[DFT (r2SCAN)] Ti8ON7 (Fm-3m), Si as a dilute alloying solute (remark: it replaces Ti; with a chemical potential of -1.0 eV for the replaced atom): solution energy E_sol (elemental solute reference) = 2.89 eV